DFT results

[r²SCAN] Fe5 La3 O14 Sn1 (space group P321): max. atomic spin moment ms = 4.020 μ_B
[GGA-PBEsol] Co1 Fe1 O2 (space group P2/m), -2.25% (100) biaxial strain, out-of-plane dimension fixed: max. atomic spin moment ms = 3.381 μ_B, mean in-plane stress (negative in compression) = -11.52 GPa